pre-reactive complex for gas-phase ligand exchange between HfHCl3 and AlH3 to form HfH2Cl2 and AlH2Cl, singlet by ωB97X-D3(BJ) => Al-Cl bond distance (bond that forms during the reaction) 4.10 Å, Mayer bond order of the Al–Cl bond formed in the reaction 0.00
product complex of the gas-phase ligand exchange MoOCl4 + Al(N(CH3)2)3 → MoO(N(CH3)2)Cl3 + Al(N(CH3)2)2Cl, singlet by ωB97X-D3(BJ) => Al-Cl bond distance (bond that forms during the reaction) 2.31 Å, Mayer bond order of the Al–Cl bond formed in the reaction 0.57